Calculated properties

Formula	Symmetry	System	Functional	Remark	Result
rhombohedral Co4Ga3Sn	R-3m, rhombohedral	neutral V(Co) (next to 6 Co, 7 Ga and 1 Sn), calculated in a cell of 32 atoms	r²SCAN	doubtful	mean density of states in a window of roughly ±0.4 eV centred on E_F 0.368 states/eV per atom; spin polarisation in the vicinity of the Fermi level 14.02 %; net spin magnetisation per cell 6.949 μB; maximum spin magnetic moment on a single atom 1.142 μB
MoCoGa	I4mm	neutral Mo-on-Ga antisite, 27-atom cell	optPBE-vdW	-	mean density of states in a window of roughly ±0.4 eV centred on E_F 0.744 states/eV per atom; spin polarisation in the vicinity of the Fermi level 6.14 %; maximum spin magnetic moment on a single atom 0.450 μB
tetragonal Mn2IrRh2PtAl2	P-4m2, tetragonal	-	PBEsol	-	mean density of states in a window of roughly ±0.4 eV centred on E_F 0.382 states/eV per atom; spin polarisation in the vicinity of the Fermi level 42.62 %; maximum spin magnetic moment on a single atom 3.607 μB
tetragonal LaSnBi2	P4/mmm, tetragonal	-	WC	-	mean density of states in a window of roughly ±0.4 eV centred on E_F 0.633 states/eV per atom
Zr2Ge3SiN8	Imm2	-	PBEsol	-	mean density of states in a window of roughly ±0.4 eV centred on E_F 0.063 states/eV per atom
tetragonal Y5PdAl4	P4/mmm, tetragonal	neutral Y(Al) (8-fold site), calculated in a cell of 40 atoms	HSE06	-	mean density of states in a window of roughly ±0.4 eV centred on E_F 0.494 states/eV per atom
orthorhombic CaScHf2N4	Imma, orthorhombic	neutral Hf(Sc), calculated in a cell of 32 atoms	r²SCAN	-	mean density of states in a window of roughly ±0.4 eV centred on E_F 0.183 states/eV per atom
orthorhombic V2Cr2GaSe8	Imm2, orthorhombic	neutral Vac(Se) (next to 2 Cr and 1 V), calculated in a cell of 26 atoms	r²SCAN	-	mean density of states in a window of roughly ±0.4 eV centred on E_F 0.269 states/eV per atom; spin polarisation in the vicinity of the Fermi level 98.02 %; net spin magnetisation per cell 19.99 μB; maximum spin magnetic moment on a single atom 3.299 μB
orthorhombic ZrTaCr2O8	Cmmm, orthorhombic	-	MGGAC	-	mean density of states in a window of roughly ±0.4 eV centred on E_F 0.228 states/eV per atom; spin polarisation in the vicinity of the Fermi level 99.92 %; maximum spin magnetic moment on a single atom 2.579 μB
tetragonal ordered Sn0.4Ge0.6	I4_1, tetragonal	neutral Ge(Sn), calculated in a cell of 30 atoms	LDA	-	mean density of states in a window of roughly ±0.4 eV centred on E_F 0.066 states/eV per atom
monoclinic TiV5	P2/m, monoclinic	-	WC	-	mean density of states in a window of roughly ±0.4 eV centred on E_F 1.629 states/eV per atom
tetragonal Ca2LaPt2	I4/mmm, tetragonal	-	vdW-DF-C09	-	mean density of states in a window of roughly ±0.4 eV centred on E_F 0.638 states/eV per atom
trigonal La3Rh9B2Ge	P-3m1, trigonal	-	SOGGA	-	mean density of states in a window of roughly ±0.4 eV centred on E_F 0.545 states/eV per atom
tetragonal Au2Cu	I4/mmm, tetragonal	Hg(Au), site fraction 1/18	PBEsol	-	mean density of states in a window of roughly ±0.4 eV centred on E_F 0.278 states/eV per atom
LaYAgAl	F-43m	neutral Ag-on-Al antisite, 32-atom cell	N12	-	mean density of states in a window of roughly ±0.4 eV centred on E_F 0.924 states/eV per atom
TiTa2Mo6	P-31m	Ag substituting for Mo, 1 in 18	PBEsol	-	mean density of states in a window of roughly ±0.4 eV centred on E_F 0.749 states/eV per atom
monoclinic NbWMo2Se8	Cm, monoclinic	-	optB88-vdW	-	mean density of states in a window of roughly ±0.4 eV centred on E_F 0.340 states/eV per atom
trigonal molybdenum phosphide	P3m1, trigonal	Bi(Mo), site fraction 1/18	HSE06	-	mean density of states in a window of roughly ±0.4 eV centred on E_F 0.292 states/eV per atom
La4Cu3S4O4	Fmm2	neutral Cu vacancy (site 1 of 2), 30-atom cell	HISS	-	mean density of states in a window of roughly ±0.4 eV centred on E_F 0.314 states/eV per atom
orthorhombic Ru2PtAl3	Cmmm, orthorhombic	neutral V(Ru), calculated in a cell of 24 atoms	HSE06	-	mean density of states in a window of roughly ±0.4 eV centred on E_F 0.202 states/eV per atom
hexagonal Ru5Ir	P-62m, hexagonal	neutral Ru(Ir), calculated in a cell of 36 atoms	r²SCAN	-	mean density of states in a window of roughly ±0.4 eV centred on E_F 0.783 states/eV per atom
monoclinic CaRuPb2O6	P2_1/c, monoclinic	-	PBEsol	-	mean density of states in a window of roughly ±0.4 eV centred on E_F 0.386 states/eV per atom; spin polarisation in the vicinity of the Fermi level 10.56 %; maximum spin magnetic moment on a single atom 0.867 μB
rhombohedral Pd8AuSn6	R-3, rhombohedral	-	r²SCAN	-	mean density of states in a window of roughly ±0.4 eV centred on E_F 0.358 states/eV per atom
γ-TiAl	P4/mmm	As substituting for Al, 4.17% As	HSE12	-	mean density of states in a window of roughly ±0.4 eV centred on E_F 0.482 states/eV per atom